Relaxed structures from a DFT study of Si on Hf's site near the interface of monoclinic HfO2(001) on amorphous SiO2

They can include metastable forms and reference structures, such as a clean host or a free molecule. Learned potentials proposed many of the starting structures, and made any amorphous part.

A periodic cell (Hf49O178Si40, charge +1, net moment 1 μB), relaxed in r2SCAN:
267
Lattice="11.4649 0 0 0.1224 11.5557 0 0 0 26.6217" pbc="T T T"
O 10.494 1.843 0.101
O 0.547 4.085 0.052
O 2.901 8.653 0.07
O 7.957 8.852 0.113
O 3.454 11.327 0.086
O 1.205 6.739 0.233
O 6.144 4.168 0.304
O 2.79 2.301 0.519
O 9.666 5.298 0.547
O 0.605 9.313 0.506
O 7.459 0.264 0.612
O 5.495 7.02 0.723
Hf 5.688 11.411 0.66
Hf 3.585 6.793 0.923
Hf 10.013 9.023 0.975
Hf 0.785 2.24 1.216
Hf 7.761 4.501 1.228
Hf 9.13 0.794 1.393
Hf 4.72 3.202 1.382
Hf 2.412 10.103 1.532
Hf 0.149 5.586 1.589
Hf 6.84 8.003 1.668
O 1.192 0.318 1.776
O 8.31 2.696 1.805
O 3.612 4.921 1.761
O 5.858 9.74 1.88
O 10.659 7.368 2.021
O 5.474 1.458 2.365
O 10.137 10.7 2.405
O 0.924 3.773 2.547
O 7.759 6.175 2.456
O 3.285 8.359 2.542
O 10.816 1.756 2.74
O 8.626 8.676 2.726
O 6.305 4.032 2.822
O 3.853 10.979 2.776
O 1.658 6.265 2.881
O 3.559 2.871 3.25
O 10.335 5.121 3.241
O 8.14 0.564 3.279
O 1.247 9.743 3.269
O 5.888 7.588 3.479
Hf 0.219 0.01 3.65
Hf 7.143 2.296 3.673
Hf 2.634 4.63 3.718
Hf 9.508 6.977 3.71
Hf 4.839 9.362 3.722
Hf 3.98 1.06 4.025
Hf 10.866 3.357 4.142
Hf 6.33 5.701 4.15
Hf 1.762 7.948 4.118
Hf 8.676 10.31 4.092
O 1.94 0.818 4.41
O 8.853 3.05 4.509
O 4.331 5.425 4.477
O 6.66 10.03 4.458
O 11.233 7.545 4.601
O 5.862 1.335 5.04
O 1.305 3.648 5.109
O 8.234 5.933 5.111
O 3.628 8.258 5.114
O 10.551 10.563 5.054
O 11.146 1.483 5.34
O 4.379 10.728 5.335
O 6.588 3.799 5.398
O 8.966 8.4 5.382
O 2.081 6.083 5.505
O 3.599 2.053 5.942
O 1.361 8.993 5.918
O 8.278 11.325 5.921
O 10.503 4.39 5.974
O 5.986 6.596 6.035
Hf 1.593 1.748 6.282
Hf 8.476 4.069 6.333
Hf 6.284 10.954 6.295
Hf 3.974 6.432 6.37
Hf 10.867 8.629 6.358
Hf 9.89 0.44 6.693
Hf 5.321 2.766 6.711
Hf 3.141 9.64 6.727
Hf 0.747 5.074 6.785
Hf 7.713 7.369 6.782
O 2.098 11.44 7.015
O 8.954 2.257 7.142
O 6.757 9.139 7.117
O 4.301 4.579 7.172
O 11.3 6.856 7.275
O 4.159 8.029 7.628
O 6.208 1.068 7.65
O 1.682 3.407 7.729
O 10.85 10.309 7.663
O 8.605 5.654 7.769
O 0.093 1.332 7.95
O 4.774 10.544 7.906
O 6.998 3.656 8.001
O 9.351 8.204 8.048
O 2.39 6.09 8.242
O 1.832 9.279 8.375
O 8.819 0.102 8.526
O 4.349 2.471 8.61
O 11.171 4.711 8.67
O 6.696 6.998 8.679
Hf 1.051 11.135 8.845
Hf 7.895 1.877 8.906
Hf 5.619 8.744 8.944
Hf 3.36 4.178 8.976
Hf 10.161 6.492 9.052
Hf 4.7 0.554 9.266
Hf 0.16 2.887 9.393
Hf 7.084 5.177 9.44
Hf 9.348 9.851 9.354
O 2.672 0.345 9.543
Si 2.086 6.92 9.653
O 7.38 9.54 9.713
O 9.628 2.444 9.894
O 5.056 4.921 9.948
O 0.502 7.021 10.036
O 2.722 8.354 10.075
O 6.571 0.83 10.247
O 2.07 3.131 10.314
O 11.282 10.058 10.267
O 8.965 5.323 10.368
O 0.433 0.968 10.54
O 7.3 3.265 10.539
O 5.082 10.22 10.451
O 2.678 5.682 10.645
O 4.994 7.666 10.686
O 9.645 7.89 10.727
O 8.943 10.969 11.127
O 4.29 1.435 11.159
O 11.278 3.754 11.341
Hf 2.299 1.023 11.509
Hf 9.196 3.633 11.609
Hf 7.005 10.441 11.564
O 6.827 5.925 11.69
Hf 4.84 5.969 11.733
Hf 3.846 9.192 11.736
Hf 6.098 2.175 11.794
Hf 11.422 8.393 11.756
Hf 10.579 0.038 11.858
O 2.616 10.691 11.901
Hf 1.631 4.394 12.033
Hf 8.391 7.048 12.423
O 7.509 8.768 12.39
O 4.909 3.763 12.536
O 1.79 7.82 12.496
O 9.61 1.64 12.843
O 10.851 9.91 12.793
O 7.158 0.656 12.87
O 2.495 2.742 12.901
O 7.596 3.067 13.044
O 5.314 10.476 12.975
O 9.449 4.974 13.08
O 3.125 5.545 13.138
O 0.716 0.656 13.159
O 10.504 7.191 13.182
O 4.22 7.707 13.151
O 0.617 5.181 13.491
Si 3.96 2.947 13.595
Si 2.756 7.076 13.581
O 4.721 1.48 13.685
Si 8.197 1.684 13.661
Si 10.634 5.701 13.924
Si 5.127 11.465 14.246
O 1.529 9.896 14.336
O 8.146 6.938 14.392
Si 0.809 11.36 14.534
O 3.802 3.543 15.039
O 2.247 7.443 15.076
O 3.885 10.916 15.075
O 10.767 11.124 15.126
O 8.125 1.637 15.274
O 6.144 0.087 15.365
O 10.525 5.417 15.511
Si 1.535 8.827 15.564
O 8.908 9.191 15.57
O 1.562 0.486 15.738
Si 8.259 7.702 15.796
O 11.441 8.667 15.942
Si 10.307 9.842 16.032
Si 6.816 1.283 16.223
Si 2.889 11.103 16.329
O 5.872 2.608 16.368
O 6.793 7.813 16.43
Si 4.533 3.534 16.479
O 2.353 9.613 16.739
O 4.786 5.094 16.785
O 9.12 6.939 16.961
Si 10.339 5.888 17.063
O 3.446 2.943 17.504
O 10.214 10.368 17.536
O 3.475 0.298 17.556
O 0.237 6.601 17.559
O 4.588 7.664 17.646
O 7.157 0.735 17.699
Si 6.09 8.284 17.792
Si 4.234 6.102 17.938
O 6.301 9.872 17.87
O 10.075 4.723 18.198
O 2.66 5.95 18.151
Si 3.072 1.646 18.381
O 1.5 1.58 18.709
Si 7.003 11.045 18.735
Si 1.256 6.389 18.791
Si 10.042 10.582 19.115
O 6.677 7.678 19.189
O 5.026 5.626 19.261
O 8.439 10.662 19.4
O 10.694 0.375 19.536
O 1.4 7.753 19.626
O 3.989 1.731 19.69
Si 10.747 4.402 19.68
O 0.675 5.224 19.746
Si 0.379 1.451 19.878
O 11.066 2.852 19.945
O 10.757 9.362 19.914
O 5.916 11.348 19.885
Si 6.177 6.415 20.066
O 7.422 5.446 20.337
Si 0.749 8.933 20.495
O 1.809 10.171 20.467
Si 4.819 0.785 20.7
O 9.825 4.852 20.934
O 1.172 1.032 21.251
O 5.861 1.707 21.506
O 5.495 6.818 21.49
O 3.672 0.021 21.587
Si 8.362 4.997 21.572
Si 2.19 11.264 21.618
O 5.252 4.188 21.983
O 0.571 8.48 22.045
O 7.78 3.575 22.156
Si 6.274 2.991 22.372
Si 5.055 5.691 22.566
O 8.324 6.163 22.725
O 1.716 10.611 23.049
O 3.557 5.817 23.092
Si 0.755 9.321 23.413
O 6.075 2.468 23.903
O 6.011 5.819 23.869
Si 7.407 6.583 24.012
O 10.781 9.789 23.963
O 10.143 0.69 24.324
O 7.138 8.151 24.266
O 11.235 2.987 24.413
O 1.715 4.674 24.355
Si 3.226 5.17 24.547
O 8.287 10.413 24.499
O 3.537 1.433 24.585
O 1.34 8.377 24.59
O 10.718 5.503 24.765
Si 9.818 10.758 24.802
Si 4.818 2.43 24.896
O 4.149 3.889 24.937
Si 0.34 4.357 25.062
Si 11.095 1.612 25.201
O 8.146 6.01 25.347
Si 7.286 9.408 25.291
O 1.132 1.08 25.678
O 3.459 6.226 25.692
O 5.95 10.191 25.712
Si 9.697 6.208 25.793
Si 2.767 1.1 25.974
O 10.152 7.717 26.022
Si 1.4 8.212 26.189
O 5.221 1.831 26.371
O 9.985 10.768 26.424

A periodic cell (Hf49O178Si40, charge +1, net moment 1 μB), relaxed in r2SCAN:
267
Lattice="11.4649 0 0 0.1224 11.5557 0 0 0 26.6217" pbc="T T T"
O 0.544 4.088 0.045
O 10.499 1.845 0.098
O 2.899 8.65 0.055
O 7.954 8.858 0.104
O 3.454 11.328 0.082
O 1.195 6.742 0.21
O 6.147 4.16 0.299
O 2.789 2.302 0.51
O 9.663 5.305 0.542
O 0.606 9.32 0.481
O 7.459 0.275 0.602
O 5.485 7.015 0.731
Hf 5.689 11.415 0.654
Hf 3.573 6.788 0.918
Hf 10.016 9.028 0.965
Hf 0.79 2.246 1.209
Hf 7.764 4.501 1.222
Hf 9.127 0.803 1.385
Hf 4.725 3.194 1.374
Hf 2.414 10.097 1.519
Hf 0.148 5.59 1.575
Hf 6.841 8.002 1.655
O 1.205 0.326 1.782
O 8.323 2.706 1.807
O 3.619 4.912 1.755
O 5.862 9.74 1.871
O 10.68 7.383 2.034
O 5.477 1.459 2.362
O 10.133 10.711 2.397
O 0.924 3.78 2.541
O 7.765 6.176 2.45
O 3.289 8.364 2.527
O 10.827 1.758 2.744
O 8.629 8.678 2.71
O 6.312 4.031 2.82
O 1.675 6.268 2.843
O 3.852 10.975 2.778
O 3.544 2.855 3.241
O 10.33 5.115 3.221
O 1.219 9.723 3.228
O 8.139 0.578 3.268
O 5.902 7.593 3.477
Hf 0.229 0.007 3.634
Hf 7.145 2.306 3.686
Hf 2.644 4.63 3.696
Hf 9.508 6.974 3.701
Hf 4.849 9.361 3.712
Hf 3.989 1.059 4.025
Hf 10.864 3.362 4.139
Hf 6.347 5.7 4.144
Hf 1.767 7.945 4.095
Hf 8.659 10.322 4.07
O 1.949 0.759 4.443
O 6.66 10.053 4.446
O 8.864 3.046 4.528
O 4.349 5.411 4.461
O 11.236 7.476 4.654
O 5.859 1.339 5.034
O 10.56 10.54 5.041
O 1.31 3.624 5.102
O 8.246 5.94 5.107
O 3.627 8.248 5.084
O 11.161 1.475 5.349
O 8.958 8.42 5.348
O 4.391 10.71 5.343
O 6.597 3.803 5.402
O 2.095 6.062 5.446
O 3.596 2.035 5.937
O 1.375 9.036 5.856
O 8.295 11.344 5.901
O 10.512 4.463 5.953
O 6.003 6.589 6.028
Hf 1.61 1.688 6.306
Hf 8.471 4.085 6.347
Hf 10.846 8.739 6.266
Hf 6.297 10.971 6.306
Hf 3.998 6.407 6.352
Hf 9.892 0.466 6.71
Hf 5.298 2.788 6.742
Hf 0.805 5.006 6.728
Hf 3.175 9.622 6.698
Hf 7.71 7.386 6.787
O 6.79 9.166 7.109
O 2.139 11.376 7.088
O 9.008 2.288 7.158
O 4.287 4.586 7.176
O 0.211 7.083 7.421
O 6.206 1.083 7.649
O 4.201 8.034 7.581
O 10.878 10.318 7.634
O 1.66 3.402 7.693
O 8.638 5.682 7.766
O 4.779 10.538 7.921
O 0.144 1.282 7.969
O 7.02 3.662 7.999
O 9.433 8.168 7.987
O 2.396 6.136 8.131
O 1.899 8.979 8.447
O 8.809 0.101 8.5
O 4.294 2.472 8.591
O 11.192 4.775 8.613
Si 1.432 7.422 8.553
O 6.709 7.036 8.677
Hf 7.897 1.901 8.917
Hf 1.072 11.079 8.892
Hf 3.328 4.238 9.049
Hf 5.605 8.768 8.975
Hf 10.109 6.483 9.127
Hf 4.707 0.585 9.287
Hf 9.347 9.848 9.323
Hf 0.143 2.911 9.376
Hf 7.069 5.215 9.483
O 2.698 0.187 9.645
O 7.397 9.504 9.713
O 9.638 2.43 9.883
O 5.111 4.905 9.859
O 0.55 7.17 9.892
O 6.59 0.852 10.243
O 11.233 10.072 10.192
O 2.002 3.075 10.273
O 8.975 5.331 10.398
O 0.443 0.935 10.517
O 5.156 10.276 10.489
O 7.333 3.28 10.552
O 4.655 7.77 10.581
O 2.89 5.39 10.739
O 9.688 7.85 10.726
O 4.3 1.561 11.093
O 8.958 10.971 11.087
O 11.258 3.837 11.273
O 2.043 9.149 11.385
Hf 2.297 1.16 11.509
O 6.745 6.042 11.547
Hf 9.211 3.599 11.63
Hf 4.668 5.968 11.643
Hf 7.061 10.454 11.575
Hf 6.117 2.188 11.813
Hf 0.088 8.288 11.756
Hf 10.724 11.537 11.829
Hf 3.979 9.35 11.915
Hf 1.588 4.518 12.062
O 3.022 11.041 12.285
Hf 8.381 7.016 12.423
O 7.527 8.759 12.365
O 4.992 3.805 12.528
O 1.501 6.954 12.489
O 10.898 9.84 12.726
O 9.635 1.634 12.812
O 7.205 0.647 12.875
O 2.531 2.816 12.854
O 0.712 0.623 13.113
O 7.614 3.051 13.065
O 9.38 4.942 13.094
O 4.012 7.674 13.1
O 5.455 10.47 13.079
O 10.486 7.099 13.197
O 3.233 5.378 13.315
O 4.764 1.53 13.623
Si 3.987 3.036 13.568
Si 2.67 6.872 13.617
Si 8.238 1.675 13.667
O 0.515 4.867 13.671
Si 10.598 5.611 13.96
O 1.537 9.819 14.275
Si 5.154 11.546 14.262
O 8.082 6.937 14.386
Si 0.82 11.3 14.471
O 10.767 11.081 15.049
O 3.834 3.451 15.075
O 2.19 7.388 15.076
O 3.915 10.956 15.07
O 8.184 1.641 15.285
O 6.137 0.191 15.404
Si 1.535 8.798 15.55
O 8.905 9.178 15.541
O 10.395 5.396 15.552
O 1.542 0.427 15.692
Si 8.228 7.703 15.786
O 11.448 8.676 15.963
Si 10.299 9.837 16.003
Si 6.87 1.35 16.252
Si 2.894 11.101 16.305
O 5.968 2.7 16.416
O 6.761 7.845 16.417
Si 4.579 3.555 16.494
O 2.387 9.593 16.693
O 4.768 5.136 16.752
O 9.073 6.971 16.988
Si 10.274 5.894 17.088
O 3.438 0.311 17.546
O 3.518 2.964 17.547
O 10.19 10.41 17.491
O 0.198 6.583 17.555
O 7.186 0.768 17.723
O 4.571 7.693 17.656
Si 6.076 8.311 17.788
Si 4.22 6.125 17.921
O 6.304 9.898 17.867
O 2.645 5.962 18.134
O 10.019 4.74 18.24
Si 3.076 1.664 18.38
O 1.498 1.644 18.694
Si 7.017 11.064 18.735
Si 1.235 6.382 18.773
Si 10.048 10.599 19.077
O 5.023 5.635 19.236
O 6.667 7.695 19.182
O 8.452 10.67 19.395
O 10.714 0.383 19.501
O 1.387 7.745 19.611
O 3.972 1.703 19.705
Si 10.729 4.408 19.696
O 0.666 5.217 19.737
Si 0.382 1.47 19.861
O 10.765 9.372 19.864
O 5.931 11.351 19.894
O 11.044 2.856 19.963
Si 6.169 6.425 20.048
O 7.418 5.461 20.334
Si 0.744 8.935 20.468
O 1.815 10.163 20.452
Si 4.819 0.772 20.707
O 9.825 4.864 20.962
O 1.183 1.03 21.226
O 5.851 1.705 21.515
O 5.482 6.819 21.475
O 3.677 -0.001 21.596
Si 8.352 5.009 21.571
Si 2.192 11.26 21.601
O 5.24 4.19 21.978
O 0.547 8.491 22.022
O 7.768 3.586 22.152
Si 6.265 2.996 22.367
Si 5.045 5.695 22.552
O 8.312 6.173 22.727
O 1.702 10.614 23.032
O 3.548 5.821 23.084
Si 0.744 9.323 23.391
O 6.073 2.48 23.904
O 5.996 5.825 23.86
Si 7.392 6.589 24.009
O 10.774 9.787 23.959
O 10.142 0.692 24.321
O 1.706 4.689 24.349
O 7.125 8.157 24.264
O 11.239 2.985 24.408
Si 3.221 5.174 24.538
O 8.282 10.419 24.492
O 3.536 1.431 24.577
O 1.336 8.378 24.568
O 10.702 5.499 24.758
Si 9.814 10.76 24.794
Si 4.814 2.433 24.888
O 4.136 3.888 24.932
Si 0.333 4.36 25.053
Si 11.097 1.611 25.196
O 8.132 6.017 25.349
Si 7.281 9.415 25.284
O 1.132 1.076 25.675
O 3.458 6.224 25.689
O 5.946 10.198 25.707
Si 9.686 6.209 25.784
Si 2.767 1.099 25.967
O 10.146 7.716 26.023
Si 1.398 8.215 26.166
O 5.217 1.83 26.364
O 9.979 10.771 26.418

A periodic cell (Hf49O178Si40, charge +1, net moment 1 μB), relaxed in r2SCAN:
267
Lattice="11.4649 0 0 0.1224 11.5557 0 0 0 26.6217" pbc="T T T"
O 0.543 4.093 0.049
O 10.495 1.847 0.099
O 2.898 8.66 0.054
O 7.953 8.859 0.104
O 3.455 11.338 0.08
O 1.202 6.745 0.228
O 6.142 4.175 0.31
O 2.788 2.313 0.515
O 9.657 5.303 0.541
O 0.602 9.32 0.49
O 7.457 0.276 0.605
O 5.492 7.029 0.712
Hf 5.687 11.42 0.656
Hf 3.583 6.799 0.913
Hf 10.011 9.031 0.965
Hf 0.784 2.25 1.215
Hf 7.76 4.506 1.234
Hf 9.126 0.804 1.391
Hf 4.718 3.209 1.385
Hf 2.411 10.11 1.517
Hf 0.144 5.591 1.584
Hf 6.839 8.007 1.659
O 1.198 0.333 1.776
O 8.311 2.705 1.811
O 3.618 4.932 1.765
O 5.859 9.745 1.872
O 10.654 7.373 2.013
O 5.47 1.466 2.367
O 10.132 10.71 2.397
O 0.919 3.78 2.549
O 7.755 6.182 2.456
O 3.284 8.368 2.524
O 10.817 1.761 2.745
O 8.623 8.684 2.717
O 6.303 4.038 2.831
O 3.85 10.986 2.772
O 1.656 6.264 2.87
O 3.547 2.874 3.25
O 10.328 5.124 3.237
O 1.233 9.745 3.234
O 8.135 0.574 3.274
O 5.882 7.592 3.47
Hf 0.221 0.015 3.644
Hf 7.14 2.305 3.685
Hf 2.629 4.636 3.721
Hf 9.503 6.983 3.701
Hf 4.842 9.368 3.71
Hf 3.978 1.069 4.024
Hf 10.863 3.364 4.148
Hf 1.76 7.958 4.089
Hf 8.672 10.32 4.081
Hf 6.325 5.709 4.157
O 1.94 0.803 4.431
O 8.85 3.058 4.521
O 4.329 5.419 4.492
O 6.655 10.046 4.451
O 11.231 7.542 4.586
O 5.852 1.343 5.04
O 10.546 10.575 5.042
O 1.307 3.642 5.113
O 8.232 5.942 5.114
O 3.626 8.264 5.093
O 11.151 1.493 5.347
O 4.372 10.731 5.329
O 6.58 3.81 5.413
O 8.968 8.412 5.369
O 2.079 6.086 5.497
O 1.36 9.023 5.849
O 8.275 11.348 5.907
O 3.594 2.056 5.952
O 10.507 4.402 5.982
O 5.983 6.614 6.036
Hf 1.595 1.75 6.295
Hf 8.47 4.084 6.347
Hf 10.871 8.643 6.328
Hf 6.281 10.988 6.283
Hf 3.968 6.432 6.379
Hf 9.886 0.453 6.688
Hf 5.294 2.807 6.747
Hf 3.131 9.649 6.679
Hf 0.747 5.088 6.787
Hf 7.725 7.373 6.779
O 2.104 11.408 7.037
O 8.975 2.274 7.148
O 6.77 9.164 7.103
O 4.271 4.607 7.208
O 11.323 6.882 7.262
O 4.157 8.075 7.61
O 10.853 10.318 7.644
O 6.199 1.098 7.65
O 1.671 3.438 7.737
O 8.633 5.678 7.772
O 4.782 10.565 7.897
O 0.124 1.306 7.954
O 7.011 3.674 8.005
O 9.367 8.215 8.032
O 2.418 6.258 8.249
O 1.8 9.087 8.371
O 8.814 0.106 8.51
O 4.315 2.484 8.635
O 11.207 4.75 8.704
O 6.7 7.024 8.653
Hf 1.049 11.083 8.835
Hf 7.893 1.893 8.901
Hf 5.651 8.793 8.896
Hf 3.308 4.232 9.049
Hf 10.192 6.515 9.061
Si 2.006 7.625 9.14
Hf 4.696 0.581 9.264
Hf 9.367 9.86 9.329
Hf 0.155 2.877 9.389
Hf 7.075 5.211 9.465
O 2.685 0.239 9.557
O 7.405 9.541 9.695
O 9.63 2.424 9.884
O 5.099 4.868 9.907
O 0.585 7.284 9.912
O 6.579 0.831 10.243
O 11.286 10.034 10.248
O 2.03 2.995 10.308
O 3.056 8.198 10.272
O 8.972 5.325 10.384
O 0.431 0.91 10.513
O 7.312 3.259 10.542
O 5.139 10.21 10.468
O 5.05 7.608 10.642
O 9.639 7.842 10.724
O 2.838 5.349 10.779
O 8.963 10.963 11.109
O 4.293 1.413 11.168
O 11.268 3.727 11.328
Hf 2.294 1.002 11.495
Hf 9.202 3.619 11.599
O 6.745 5.952 11.614
Hf 7.043 10.444 11.553
Hf 4.679 5.822 11.736
Hf 6.114 2.16 11.794
Hf 11.402 8.336 11.777
Hf 3.943 9.252 11.826
Hf 10.593 0.02 11.854
O 2.64 10.659 11.937
Hf 1.635 4.326 12.052
Hf 8.339 7.005 12.404
O 7.486 8.748 12.357
O 4.919 3.76 12.558
O 1.679 7.719 12.57
O 9.623 1.626 12.843
O 10.876 9.896 12.783
O 7.184 0.636 12.871
O 2.525 2.68 12.914
O 7.595 3.046 13.045
O 5.357 10.47 13.017
O 0.73 0.644 13.145
O 9.412 4.944 13.083
O 4.172 7.629 13.098
O 10.434 7.167 13.191
O 3.094 5.479 13.254
O 0.586 5.164 13.48
Si 3.976 2.922 13.614
Si 2.711 7.026 13.607
O 4.791 1.485 13.682
Si 8.215 1.674 13.664
Si 10.607 5.673 13.916
O 1.553 9.898 14.344
Si 5.165 11.481 14.272
O 8.074 6.91 14.373
Si 0.819 11.354 14.527
O 3.804 3.479 15.069
O 2.292 7.458 15.118
O 3.896 10.959 15.074
O 10.775 11.112 15.115
O 8.146 1.639 15.28
O 6.168 0.096 15.401
O 10.495 5.384 15.504
O 8.934 9.152 15.507
Si 1.563 8.838 15.579
O 1.558 0.501 15.73
Si 8.245 7.686 15.766
O 11.47 8.672 15.958
Si 10.31 9.822 16.011
Si 6.845 1.302 16.245
Si 2.894 11.137 16.329
O 5.907 2.633 16.389
O 6.792 7.848 16.421
Si 4.558 3.547 16.494
O 4.786 5.121 16.747
O 2.374 9.645 16.749
O 9.102 6.923 16.936
Si 10.319 5.869 17.05
O 3.482 0.343 17.549
O 0.222 6.577 17.541
O 10.157 10.344 17.512
O 3.491 2.987 17.555
O 4.591 7.683 17.642
O 7.176 0.754 17.722
Si 6.094 8.301 17.789
Si 4.234 6.118 17.914
O 6.306 9.889 17.88
O 2.661 5.962 18.134
O 10.054 4.712 18.196
Si 3.084 1.678 18.396
O 1.508 1.622 18.702
Si 7.011 11.058 18.75
Si 1.247 6.377 18.77
Si 10.039 10.579 19.093
O 5.034 5.625 19.228
O 6.683 7.681 19.18
O 8.444 10.673 19.418
O 10.714 0.368 19.479
O 1.379 7.738 19.611
O 3.983 1.73 19.718
Si 10.738 4.394 19.672
O 0.675 5.204 19.722
Si 0.379 1.453 19.859
O 11.045 2.842 19.947
O 10.757 9.364 19.895
O 5.919 11.355 19.897
Si 6.176 6.414 20.046
O 7.42 5.445 20.328
Si 0.743 8.924 20.481
O 1.814 10.153 20.458
Si 4.817 0.781 20.717
O 9.825 4.857 20.93
O 1.167 1.016 21.23
O 5.857 1.7 21.531
O 5.483 6.814 21.466
O 3.668 0.007 21.593
Si 8.36 5.002 21.563
Si 2.185 11.252 21.607
O 5.25 4.188 21.978
O 0.556 8.476 22.033
O 7.779 3.58 22.152
Si 6.275 2.995 22.376
Si 5.05 5.694 22.551
O 8.319 6.172 22.713
O 1.703 10.605 23.038
O 3.552 5.818 23.08
Si 0.742 9.316 23.401
O 6.082 2.488 23.914
O 6.005 5.832 23.853
Si 7.402 6.594 23.999
O 10.77 9.788 23.954
O 10.147 0.694 24.319
O 7.134 8.162 24.256
O 11.238 2.99 24.411
O 1.71 4.688 24.352
Si 3.223 5.179 24.538
O 8.281 10.425 24.492
O 3.54 1.445 24.582
O 1.329 8.373 24.578
O 10.71 5.505 24.761
Si 9.814 10.764 24.794
Si 4.82 2.444 24.897
O 4.145 3.9 24.935
Si 0.336 4.363 25.058
Si 11.096 1.615 25.198
O 8.14 6.019 25.335
Si 7.282 9.418 25.283
O 1.133 1.085 25.674
O 3.456 6.237 25.682
O 5.946 10.201 25.707
Si 9.688 6.212 25.785
Si 2.768 1.112 25.97
O 10.147 7.721 26.016
Si 1.396 8.216 26.177
O 5.219 1.842 26.373
O 9.98 10.773 26.416
